Within r2SCAN+rVV10, the (010) surface of LiHgI3 [Cmc21] is found to have an IP of 6.66 eV.
Within hybrid DFT (HSE06), stannite CuZn2InS4 [I-42m] is found to have a computed lowest direct bandgap of 2.06 eV, a computed SOC-corrected band gap of 2.05 eV, a mass density of 4.38 g/cc and an energy above the convex hull of competing phases of 3 meV atom⁻¹.